Calculated properties

Compound  Space group  System  Theory  Result
Hg2Be3Se3Te2  Cm  uniaxial [010] strain of +1%  GW (G0W0@r²SCAN)  theoretical energy gap 1.5 eV
ordered AlSb0.25As0.75  Amm2  -  PBEsol+D3(BJ)  hole effective mass (harmonic mean over directions) 0.220 m₀